According to LAK on r2SCAN geometries, a Ga atom (bonded to 4 O; 2.36 Å from the defect) at interstitial H (charge +1; as a hydroxyl; nearest metals Ga at 2.4 Å, Zn at 2.4 Å, Zn at 2.4 Å, Zn at 2.7 Å and Zn at 2.9 Å) in amorphous Ga-Zn oxide (Ga:Zn = 1:2) (remark: such values missed their lab check; a learned potential made the glass; includes a lasting rearrangement of the glass) has a ⁷¹Ga NMR quadrupolar coupling parameter C_Q of 12.7 MHz.
According to r2SCAN, amorphous TaN (a-TaN) (without spin, neighbours within 0.45 Å of the summed covalent radii) (remark: a learned potential made the glass) has a mean N-Ta bond length of 2.18 Å and a mean Ta-Ta distance of 3.17 Å.
According to a collision-limit estimate on PBE0-D3(BJ), the gas-phase reaction TaCl5(PH3) → TaCl5 + PH3 (remark: not checked against measurements) has a log₁₀ of the upper-bound high-pressure-limit rate coefficient in s⁻¹ at 200 °C of 10.2, a log₁₀ of the upper-bound high-pressure-limit rate coefficient in s⁻¹ at 300 °C of 11.4 and a log₁₀ of the upper-bound high-pressure-limit rate coefficient in s⁻¹ at 400 °C of 12.3.
At the PBEsol on HSE06 geometries level, a vacancy of Ge next to a vacancy of Ge in diamond-cubic Ge (space group Fd-3m) (at the measured lattice, charge -2, spin 1, about C2h symmetry, nucleus: Ge with 4 Ge at 2.45 to 2.49 Å, 2.49 Å from the atom with the most spin, mean of 4 alike) (remark: the ground state is unsure; probably depends on the cell's size; the isotropic part lacks core polarization) shows an isotropic component of the germanium-73 hyperfine tensor of -3.18 MHz and a ⁷³Ge dipolar hyperfine constant T (A∥ = a_iso + 2T) of -0.32 MHz.
According to r2SCAN + dilute-defect thermodynamics, calcium silicide (CaSi) (space group Cmcm) (0.2 at.% excess Ca) (remark: this method missed its lab check on diffusion in compounds; a lower path may exist; uses lower magnetic states in which it wasn't relaxed) has an effective activation energy for diffusion via Si vacancies along the b axis at 300 °C (formation + migration) of 3.62 eV, an apparent b-axis diffusion activation energy at 300 °C, Ca antisite–vacancy complex mechanism, formation plus migration of 2.62 eV, an apparent b-axis diffusion activation energy at 300 °C, Si antisite–vacancy complex mechanism, formation plus migration of 8.52 eV, a total effective activation energy along b for diffusion by vacancy pairs (divacancies) at 300 °C, formation plus migration of 4.68 eV, an effective activation energy for diffusion via Ca interstitials along the b axis at 300 °C (formation + migration) of 3.95 eV and an effective activation energy for diffusion via Si interstitials along the b axis at 300 °C (formation + migration) of 4.68 eV.
At the B2GP-PLYP-D3(BJ)//ωB97X-D3(BJ) level, gaseous AsOCl2 (name: dichlorooxoarsenic) (remark: not checked against measurements) shows an ionization energy without geometry relaxation of 10.83 eV, an adiabatic ionization energy of 9.36 eV, a vertical electron affinity (VEA) of 3.73 eV, an adiabatic electron affinity of 4.38 eV and a vertical photodetachment energy of the anion of 4.83 eV.
According to RPBE on rescaled r2SCAN geometries, a freestanding 0.66-nm-thick (111)-oriented thin film of Rh (space group Fm-3m) (3 atomic layers, 300 K, current along [1-21]) (remark: not checked against measurements) has a G_ball/W of 17.0 G₀/nm, a ballistic conductance per unit area of 1.98 ×10¹⁵ S/m², an area-normalized ballistic conductance relative to bulk of 0.877 and a CRTA conductivity divided by the bulk value at identical τ of 0.676.
According to r2SCAN, interstitial F at the metastable form of the coincidence interface of IrAl(110) with O-terminated α-quartz SiO2(0001) (one solute atom per 1.27 nm², matched at 10:6 surface cells, rotated by 0°, SiO2 strained by 1.4% and -0.6%) (remark: not checked against measurements; an idealized interface, with no sites tried inside the SiO2; the partner has distorted; the clean interface may be only metastable; the host has moments that may be an artifact) has an energy of the solute at its most stable segregation site minus that at an interstitial site in bulk IrAl of -5.95 eV.
At the ωB97M-V//ωB97X-D3(BJ) level, the gas-phase dissociation TiF4(OMe2) → TiF3(OMe2) + F (remark: not checked against measurements) shows an energy required to break the bond at T = 0 K of 5.30 eV.
According to B2GP-PLYP-D3(BJ)//ωB97X-D3(BJ), the PH + H channel of gas-phase PH2 dissociation (remark: not checked against measurements) has an energy required to break the bond at T = 0 K of 3.19 eV.
According to PBEsol (partly with r2SCAN force constants) + T-matrix and Boltzmann transport, Ga-site Au (AuGa) in zinc indium gallium oxide (ZnInGaO4) (space group R3m) (ordered model, neutral, 1e20 defects/cm³, averaged over directions) (remark: the same calculation in r2SCAN missed its lab check; the real, disordered material conducts heat much less well; probably a little high, from the phonon mesh) has a reduction in lattice thermal conductivity at 300 K of 31 % and an excess thermal resistivity at 300 K of 19 m K/kW.
According to optB88-vdW on rev-vdW-DF2 geometries, an ordered monolayer of the carboxylic acid C5H10O2 (R-COOH → RCOO* + ½ H2, R = butyl) on bare Cu(100) substrate (3.94 molecules per nm², 1 per cell) (remark: not checked against measurements) has a per-molecule reaction energy ΔEr (from the uncoated surface and gaseous reactant, ΔEr < 0 favorable) of -1.42 eV.
According to r2SCAN+rVV10, HNEt2 adsorbed on bare Ir(111) (coverage 0.98 per nm², intact) has a net QTAIM charge of the adsorbate of 0.21 e and an adsorbate-induced work function change of -1.47 eV.
At the ωB97M-V//ωB97X-D3(BJ) level, gaseous SbBr3 (name: antimony tribromide) (remark: not checked against measurements) shows an ionization energy without geometry relaxation of 9.94 eV, an adiabatic ionization energy of 9.71 eV, a vertical electron affinity (VEA) of 0.68 eV, an adiabatic electron affinity of 2.05 eV and a vertical photodetachment energy of the anion of 3.79 eV.
At the rev-vdW-DF2 level, solid Al(C7H19Si2)2(C5H11Si) (C7H19Si2 has SMILES C[Si](C)(C)[CH-][Si](C)(C)C, C5H11Si has SMILES [CH-]=C[Si](C)(C)C) (molecular crystal, space group P-1, 2 formula units per primitive cell) shows a density of 1.011 g/cm^3.
At the HSE06 on r2SCAN+rVV10 geometries level, Li-V codoped zincblende AlN with 4.17% and 4.17% of the cations replaced, respectively (stress-free, one quasi-random Al44Li2V2N48 cell) (remark: not checked against measurements; a structure has almost no gap, so the k-mesh may be too coarse) shows an energy above the wurtzite phase of 84.2 meV per formula unit.